trigonal Ag2NaTa3O9 (P-3m1) | optB86b-vdW (remark: doubtful: it includes the strain energy of another functional's geometry) | energy of formation -2.4 eV/atom